Calculated properties

- tetragonal Ti₄CrN₄ (I4/m): HISS total magnetic moment per atom 0.26 μ_B/atom
- monoclinic SrV₃O₈ (P2₁/m): HLE16 total magnetic moment per atom 0.08 μ_B/atom
- tetragonal UNi₂B₂C (I4/mmm), +2.25% uniaxial strain along [110], other dimensions held: DFT-PBEsol total magnetic moment per atom 0.00 μ_B/atom
- tetragonal EuIr₂Sb₂ (I4/mmm): DFT (LDA) total magnetic moment per atom 1.41 μ_B/atom
- CoAg (P21/m): PBEsol+SOC total magnetic moment per atom 0.85 μ_B/atom
- rhombohedral CaSc₂FeO₆ (R3̄): HSEsol total magnetic moment per atom 0.20 μ_B/atom
- rhombohedral PbRhF₆ (R3̄m): LDA+U (remark: doubtful: the smearing may have much effect on the result) total magnetic moment per atom 0.12 μ_B/atom
- monoclinic NpSi₂ (C2/c): DFT-HSE06 total magnetic moment per atom 0.00 μ_B/atom
- hexagonal CoNiPt₂ (P6̄m2): DFT-HSE06 total magnetic moment per atom 1.00 μ_B/atom
- Ba6FeCoC8 (P-1): DFT-r2SCAN total magnetic moment per atom 0.10 μ_B/atom
- Fe3Ni (P2/m): PBEsol+SOC total magnetic moment per atom 2.05 μ_B/atom
- orthorhombic CoNiAgCu (Pmm2): DFT-HSE06 total magnetic moment per atom 0.69 μ_B/atom